Calculated properties

Compound; Symmetry; Case; Theory; Remark; Optical absorption edge (taken at α = 1 μm⁻¹, SOC included) [eV]
Ag2MgF4; I4/mmm, No. 139; gap: HSE06, wavelength: 589, thickness: 500; PBE with spin-orbit coupling, by independent particles and with the shift to HSE06's gap, where absorption reaches 1 per μm; by direct transitions alone, 0.78 eV above the indirect gap; 4.10